First-principles data

| crystal | symmetry | system | functional | remark | result |
|---|---|---|---|---|---|
| monoclinic Ba₂LaO₆Ta | C2/m | - | MACE-MPA-0+D3(BJ) (machine-learned potential) | - | atomic volume 16.3 Å³/atom |
| TiPd2Sn | I4/mmm | - | TM | - | DOS near E_F (about ±0.2 eV) 0.528 states/eV per atom; mean magnitude of the group velocity on the Fermi surface 2.923 10⁵ m/s |
| cubic NpPd₃ | Pm3̄m | neutral Va(Pd) defect, 32-atom host supercell, Pd-rich regime | DFT (r2SCAN) | doubtful: it includes the strain energy of another functional's geometry | ΔE_f 0.25 eV |
| 4H-Ag | P63/mmc | (11-20) surface, 5.7 Å film | SCC-DFTB (tight binding) | - | DOS near E_F (about ±0.2 eV) 0.395 states/eV per atom |